formula	symmetry	theory	remark	result
trigonal Ba3Sc4O9	P-31c	HSE06	-	calculated E_g 4.90 eV
YIn2N3	Pnma	r2SCAN	-	E_form -0.61 eV atom⁻¹
rhombohedral CrRu4Ga2Al	R-3m	r2SCAN	the magnetic order is undecided	magnetic moment 0.00 μB per atom
triclinic AgMnF6	P-1	r²SCAN+U, by a search for non-collinear orders	-	net magnetisation with non-collinear spins allowed 2.00 μB per formula unit
tetragonal CaBi2O6	P42/mnm	r2SCAN	-	crystallographic density D_x 7.24 g/cc; formation energy ΔE_cp relative to the most competing phases 55 meV/atom; energy of cohesion 4.08 eV atom⁻¹
YRuO4	P2/c	HSE06	-	calculated E_g 2.52 eV
monoclinic PdAgGa2	C2/m	r2SCAN	-	calculated E_g 0.00 eV
monoclinic MgCoCuZn2As3	C2/m	r²SCAN+rVV10	-	E_form -0.27 eV atom⁻¹
CaB2O4	P21	HSE06	-	calculated E_g^dir 8.46 eV
tetragonal BaMn2BiAs	I4mm	r2SCAN	-	largest altermagnetic band splitting 0.42 eV; mean altermagnetic band splitting 0.108 eV; energy of the lowest non-altermagnetic order relative to the lowest altermagnetic order 13.3 meV per magnetic atom
Fe2Ni2Ir	I4/mmm	PET-OMat, harmonic, on a structure that the potential relaxed and DFT didn't	-	lowest zone-center optical phonon frequency (MLIP, imaginary shown as negative) 121 cm^-1; ω_max(Γ) (MLIP, no LO-TO splitting) 266 cm^-1; lowest phonon frequency at cell-doubling wavevectors from a machine-learning potential (negative if imaginary) -66 cm^-1; wavenumber of the largest imaginary mode from a machine-learned force field (written as negative, 0 if absent) -66 cm^-1; maximum phonon frequency (machine-learning potential) 285 cm^-1
monoclinic B5O3N3	Cc	HSE06	-	calculated E_g 5.77 eV